Calculated properties

CuAuCdGeS3Te (P1), external pressure of 1 GPa | HSEsol | calculated Eg: 0.84 eV
CdMg4O5 (I-4m2), +6.75% [001]/[100] shear strain | hybrid DFT (HSE06) | calculated min. direct gap: 3.317 eV
HfPt2Ga (P63/mmc), biaxial ε∥ = +1.5%, (11-20) plane | PET-OMAD-S (machine-learned potential) | elastic strain energy: 5.811 meV atom⁻¹ | average in-plane normal stress (+ tensile, − compressive): 3.613 GPa
Zn4Hg2Se4TeS (Cm) | PET-MAD-S 1.6 (machine-learned potential) | Voigt–Reuss–Hill shear modulus: 21.31 GPa | Hill-averaged Young's modulus: 56.36 GPa | Poisson's ratio (Voigt–Reuss–Hill average): 0.323 | longitudinal sound velocity vl (polycrystalline): 3.612 km/s | transverse elastic wave velocity in the polycrystal: 1.849 km/s | Debye temperature from elastic constants: 210.1 K
CaBiS2Br (C2/m) | GW (G0W0@PBE) | calculated min. direct gap: 3.224 eV
Rb3ICl2F6 (C2/m) | PBEsol+D3(BJ) (remark: doubtful: it includes the strain energy of another functional's geometry) | RbClF2–RbIF2 mixing energy (R-3m endmembers as reference): 3.709 meV atom⁻¹
V2W (I4/mmm) | MACE-MPA-0 (machine-learned potential) | elastic stiffness constant C44: 50.90 GPa | Poisson's ratio (Voigt–Reuss–Hill average): 0.370 | longitudinal sound velocity vl (polycrystalline): 5.415 km/s | transverse elastic wave velocity in the polycrystal: 2.458 km/s | Debye temperature from elastic constants: 339.4 K
Pd3Rh (Pm-3m), at the lattice parameters of Pd3Ag | DFT-PBEsol | room-temperature resistivity: 9.5 uOhm cm
YZn2Al2 (Fmmm) | DFT (r2SCAN) | lattice parameter along the a axis: 5.744 angstrom | lattice parameter b: 5.763 angstrom | c lattice constant: 10.96 angstrom | ρ_calc: 5.010 g/cc | nearest-neighbor distance averaged over all atoms: 2.596 angstrom | average distance from Al to its 4 nearest neighbors: 2.559 angstrom
Ta5Pt3 (Cmmm) | DFT-PBEsol | V/N: 16.5 A^3/atom
BiTeS (C2/m), +2.4% [010] uniaxial strain | DFT (LDA) | elastic strain energy: 2.313 meV atom⁻¹ | tension-positive uniaxial stress: 1.062 GPa
MgScHf (P3m1) | DFT (r2SCAN) | lowest ω_opt(Γ) (< 0 if imaginary): 99.30 cm⁻¹